Computed values

r²SCAN+rVV10 gives Bi4VTe7 (P-3m1) a bulk elastic modulus of 32 GPa. r²SCAN+rVV10 gives monoclinic C$_{6}$H$_{6}$Au$_{2}$N$_{4}$Sn (C2/c, No. 15) a bulk elastic modulus of 18 GPa. r2SCAN predicts that orthorhombic Sr$_{3}$Pd$_{3}$Zn$_{8}$ (Immm, No. 71) has a bulk elastic modulus of 47 GPa. r²SCAN+rVV10 gives monoclinic Nb$_{3}$Te$_{4}$S$_{2}$ (C2/m, No. 12) a bulk elastic modulus of 36 GPa.